r²SCAN+rVV10 gives HfI₄(ads) on bare cubic-phase TaN(100), distorted (adsorbed without dissociation, 0.65/nm²) (remark: distant slab atoms move, so it may depend on the cell's size; the thin slab distorts; the surface is metastable, as it has a lower form) a shortest adsorbate–surface I–Ta distance of 2.88 angstrom, a shortest adsorbate–surface Hf–N distance of 2.08 angstrom and a largest change in Hf-I bond length on adsorption of 0.222 angstrom.